Simulation summary

r2SCAN meta-GGA predicts that orthorhombic InRh<sub>2</sub>Si [Cmcm, no. 63] has an ε<sub>2</sub> at 0.5 eV excluding the intraband (Drude) term of 43, an ε<sub>2</sub> at 0.75 eV excluding the intraband (Drude) term of 31, an ε<sub>2</sub> at 1 eV excluding the intraband (Drude) term of 28, an ε<sub>2</sub> at 1.25 eV excluding the intraband (Drude) term of 18, an ε<sub>2</sub> at 1.5 eV excluding the intraband (Drude) term of 15 and an ε<sub>2</sub> at 2 eV excluding the intraband (Drude) term of 15.
r2SCAN meta-GGA predicts that monoclinic Zn<sub>3</sub>BaGe<sub>2</sub> [C2/m, no. 12] has a real relative permittivity (n² − k²) at 633 nm of 8.5 and an ε<sub>2</sub> at 633 nm of 24.
r2SCAN meta-GGA gives CsLiRuF6 [P312] a Curie-Weiss temperature θ<sub>CW</sub> of 0.55 K.
r2SCAN meta-GGA gives monoclinic AlPt<sub>2</sub>Si [P2<sub>1</sub>/m, no. 11] a volume of 16 Å³ per atom.